a-La<sub>2</sub>O<sub>3</sub>/a-HfO<sub>2</sub> interface with a nearby oxygen vacancy, mixed Hf/La coordination (1 Hf, 2 La), 1.5 Å inside a-La<sub>2</sub>O<sub>3</sub> from interface 2 by DFT-HSE06 (remark: one site in one model; the glass itself may hold the carrier; a lower structure may be missing; this method missed its lab check) → ε(+2/+1) − E<sub>VBM</sub>, a-La<sub>2</sub>O<sub>3</sub> 3.78 eV, E<sub>CBM</sub>(a-La<sub>2</sub>O<sub>3</sub>) − ε(+2/+1) 0.95 eV, ε(+2/+1) − E<sub>VBM</sub>, a-HfO<sub>2</sub> 4.51 eV, E<sub>CBM</sub>(a-HfO<sub>2</sub>) − ε(+2/+1) 1.04 eV
O-deficient site (V_O) with added S close to the a-La<sub>2</sub>O<sub>3</sub>/a-SiO<sub>2</sub> interface, d<sub>int</sub> = 0.5 Å (in a-La<sub>2</sub>O<sub>3</sub>, from interface #1) by TASK (remark: one site in one model; a metastable level in HSE06; includes a wider rearrangement of the stack; its depth differs with its charge; the same calculation in HSE06 missed its lab check) → ε(-1/-2) − E<sub>VBM</sub>, a-La<sub>2</sub>O<sub>3</sub> 2.69 eV